{"formula": "GaAl3PSb3", "sg": "R3m", "xc": "LDA", "calculated band gap [eV]": 0.00}